Calculated properties

Task: estimate the transition-state theory on RPBE with r²SCAN+rVV10's prefactor result for a single palladium atom on the (100) face of gold (remark: the same calculation in r2SCAN+rVV10 missed its lab check on barriers).
Answer: hopping rate per path in the easiest direction at 25 °C 0.18 s⁻¹, hopping rate per path in the easiest direction at 100 °C 83 s⁻¹, hopping rate per path in the easiest direction at 250 °C 89000 s⁻¹ and hopping rate per path in the easiest direction at 400 °C 4.3e+06 s⁻¹